Simulation summary

r²SCAN gives HfZrRhZn (P4mm) a field gradient Vzz (Hf) of 0.07 ×10²¹ V/m², a field gradient's asymmetry (Hf) of 0.00, a quadrupole coupling size (Hf) of 5.71 MHz, a highest NQR line (Hf) of 1.22 MHz, a field gradient Vzz (Zr) of -1.22 ×10²¹ V/m² and a field gradient's asymmetry (Zr) of 0.00.
r²SCAN gives La6Mg5Ga (Cmmm) a field gradient Vzz (Ga) of -0.83 ×10²¹ V/m², a field gradient's asymmetry (Ga) of 0.53, a quadrupole coupling size (Ga) of 3.44 MHz and a highest NQR line (Ga) of 1.80 MHz.
r²SCAN+rVV10 predicts that Cm(NO3)(SO4)·3H2O (P21/m) has a field gradient Vzz (N) of -0.61 ×10²¹ V/m², a field gradient's asymmetry (N) of 0.29, a quadrupole coupling size (N) of 0.301 MHz, a highest NQR line (N) of 0.248 MHz, a field gradient Vzz (S) of 0.62 ×10²¹ V/m² and a field gradient's asymmetry (S) of 0.35.
r²SCAN predicts that Ba2Mg2Zn3 (C2/m) has a field gradient Vzz (Ba) of 11.5 ×10²¹ V/m², a field gradient's asymmetry (Ba) of 0.71, a quadrupole coupling size (Ba) of 65.3 MHz, a highest NQR line (Ba) of 35.3 MHz, a field gradient Vzz (Mg) of 0.62 ×10²¹ V/m² and a field gradient's asymmetry (Mg) of 0.50.